First-principles data

## non-crystalline SiO₂ with 4.1 surface OH groups per square nanometer, tricarbonyl(trimethylenemethane)ruthenium adsorbed on a full inhibitor layer of trimethoxy(phenyl)silane (bound by SiPh(OMe)3 + H* → SiC8H11O2* + CH4O; 2.1 per nm²), less one molecule per cell,, 1.45 nm² cell
HSE06-D3(BJ)//r2SCAN+rVV10 results
remark: not checked against measurements; one patch of a glass that a learned potential made; the reference layer relaxed to a lower form; the slab has a lower form
E_ads of the molecule (negative = bound): -0.83 eV

## Si, Au_{Si}–Oᵢ complex, charge -1, atom: Si with 1 O at 1.62 Å, 2 Si at 2.33 Å and 1 Au at 2.39 Å, 1.6 Å from the defect
PBEsol ΔSCF on r2SCAN geometries results
remark: such values missed their lab check; one k-point can split like atoms by about 0.3 eV; the frozen core may make Si's shifts 10 to 20% too large; less sure, as charge may have moved towards the hole
Si 2p binding energy shift with respect to the pristine bulk: 0.43 eV

## clean Cu(111), reaction Hf(OiPr)4 → Hf(OiPr)3* + OiPr* (Hf(OiPr)4 = tetraisopropoxohafnium) at a full inhibitor layer of acetylacetone (enol) (bound by Hacac → C5H7O2* + ½ H2; 2.7 per nm²), 1.48 nm² cell
r2SCAN+rVV10 results
remark: an unconfirmed saddle; the inhibitors move aside, over an unknown barrier
q_Bader of the reacting Cu atom at the transition state: 0.25 e
q_Bader of the reacting Hf atom at the transition state: 2.71 e
q_Bader of the reacting O atom at the transition state: -1.13 e

## Zn + Ru system (two neutral atoms in free space), lowest electronic state found, classical scattering by the repulsive part of the potential, by centre-of-mass energy
scalar-relativistic CCSD(T) results
remark: not checked against measurements
momentum-transport cross section for collisions at 100 eV: 4.11 Å²
momentum-transport cross section for collisions at 300 eV: 2.58 Å²
momentum-transport cross section for collisions at 1000 eV: 1.42 Å²
momentum-transport cross section for collisions at 3000 eV: 0.779 Å²

## gas-phase dissociation Al(vinyl)Cl2 → AlCl2 + C2H3
r2SCAN-D4//ωB97X-D3(BJ) results
remark: not checked against measurements
bond dissociation energy at 0 K: 3.62 eV

## amorphous In-Zn oxide (In:Zn = 1:1), O atom (bonded to 2 In and 1 Zn at 2.04 to 2.11 Å), defect-free, quenched sample 3
LAK on r2SCAN geometries results
remark: such values missed their lab check; a learned potential made the glass
oxygen-17 quadrupolar coupling C_Q: 3.41 MHz

## reaction Mo(N(CH3)2)* + O* → Mo(CH3NCH2)* + OH* on Mo(111)
rev-vdW-DF2 results
remark: this method missed its lab check
activation barrier with respect to the separately adsorbed reactants: 1.06 eV

## BOC(CH₃)(CHC(CH₃)(O))* → acac* + B* on the Ru(0001) surface, acac: acetylacetonate
r2SCAN+rVV10//rev-vdW-DF2 results
remark: the same calculation in rev-vdW-DF2 missed its lab check
activation energy from the adsorbed reactant: 1.17 eV

## Cl-covered IrAl(110) surface with Al/Ir termination (atomic Cl adlayer), 1.02 nm² cell
rev-vdW-DF2 results
remark: the surface itself rearranges
work function for an areal density of 9.8 adsorbates per nm²: 5.91 eV
Bader net charge per adsorbed species (mean) at 9.8/nm²: -0.63 e

## m-phase HfO₂(010) film between TiN(001) contacts, O atom (bonded to 3 Hf at 2.07 to 2.16 Å; 2.0 Å from the defect's centre; 3.6 Å into the monoclinic HfO2(010) from the electrode's outer plane) at an O vacancy (2.0 Å into the monoclinic HfO2(010) from the electrode's outer plane) in a stack
PBEsol ΔSCF on r2SCAN geometries results
remark: atoms' shifts narrowly missed their lab check; one small model of the interface; the stack has a lower, rebuilt form
ΔEB(O 1s) relative to the same atom in the defect-free system: 0.75 eV
initial-state term of ΔEB(O 1s) relative to the same atom in the defect-free model: 0.99 eV
final-state (screening) contribution to the O 1s binding energy shift relative to the same atom in the defect-free structure: -0.24 eV

## AlNi (Pm3̄m, No. 221), [001]-oriented step edge on the (110) face, unreconstructed, one layer high, from the vicinal (430) surface with terraces 14.2 Å wide, second lowest-energy edge termination in PBEsol at midway chemical potentials, whose least coordinated atom is Ni with 8 neighbours, with 0.5 fewer Al atoms per period than the crystal and its terraces would have, for the Ni atom with 8 neighbours within 2.98 Å
PBEsol results
outward relaxation perpendicular to the vicinal surface relative to the bulk-terminated position: -0.17 Å
average relative bond-length change Δd/d_bulk: -2.4 %
centre of gravity of the occupied d states referenced to the Fermi energy: -1.55 eV

## ionizing electron–InH₂(NiPr₂) collision in the gas phase that yields the InH₂ cation, a neutral NiPr₂ fragment and 2 free electrons
PBE0-D3(BJ)//ωB97X-D3(BJ) results
remark: not checked against measurements
minimum energy thermochemically required for the reaction at 0 K: 9.23 eV

## H-covered AlN(101̄0) at a coverage of 8.6 H atoms/nm², starting from the clean surface, removal of one surface atom as NH3(g), 0.93 nm² cell
RPBE//r2SCAN+rVV10 results
remark: not checked against measurements; an upper bound
E_rem, lowest value among the sites found, any ligands sourced from the surface: 4.85 eV

## amorphous In-Ga-Zn-O (In:Ga:Zn = 1:2:1), Ga atom (bonded to 4 O; 2.28 Å from the defect) at interstitial H (charge -1; as a hydroxyl; nearest metals Ga at 2.3 Å, In at 2.5 Å, Ga at 2.6 Å, In at 2.8 Å and Ga at 2.9 Å)
LAK on r2SCAN geometries results
remark: such values missed their lab check; a learned potential made the glass; it may ionize in a larger cell; metals trap two of the electrons, and in HSE06 such forms are almost never as stable as charge +1; includes a lasting rearrangement of the glass
⁷¹Ga quadrupolar coupling constant C_Q: -22.2 MHz

## N substituting for Si in free-standing monolayer MoSi₂N₄
rev-vdW-DF2 results
remark: not checked against measurements
formation energy when neutral (from N2 gas and diamond-structure Si): 8.82 eV

## aqueous conversion of [Co(C2O4)2(H2O)2]²⁻ (octahedral, quartet, ligand bound by 4 carboxyl O) to [Co(C2O4)2(H2O)3]²⁻ (octahedral, quartet, ligand bound by 3 carboxyl O), balanced by liquid water; ligand, in any protonation state: oxalate
LC-ωPBE-D3(BJ)/SMD//B3LYP-D4 with no outer waters results
remark: not checked against measurements
standard Gibbs energy difference (products − reactants) at 25 °C: 34.5 kJ mol⁻¹